Calculated properties

Q: What does PBEsol + Landauer transport give for fluorine at the asymmetric Σ75 (3 -4 0)/(2 -11 10) grain boundary with 52.2° misorientation in body-centered cubic molybdenum (putative ground state, 5.37 solutes/nm²) (remark: the same calculation in r2SCAN missed its lab check on pure metals' clean boundaries; the solute changed the boundary's structure; a lower structure may exist)?
A: The specific resistance added to the clean boundary's is 0.255 fΩ m², the specific resistance is 1.16 fΩ m², the mean electron reflection probability (incident from the (3 -4 0) grain) is 58.8 %, the mean electron reflection probability (incident from the (2 -11 10) grain) is 58.2 % and the Landauer conductance per area is 0.5041 ×10¹⁵ S/m².

Q: What does r2SCAN + Landauer transport give for Ti at the Σ7 (0001) twist grain boundary in hcp Ru (substituting for Ru, 0.75 solute atoms per nm²) (remark: this method missed its lab check on pure metals' clean boundaries; may not be converged)?
A: The specific resistance added to the clean boundary's is 0.017 fΩ m², the specific resistance is 0.644 fΩ m², the mean electron reflection probability is 52.1 % and the Landauer conductance per area is 0.8082 ×10¹⁵ S/m².